Computed values

Q: What does DD-RSH-CAM give for P on F's site in rhombohedral YOF (R-3m)?
A: The magnitude of the P displacement from its lattice site for defect charge +4 is 2.10 angstrom.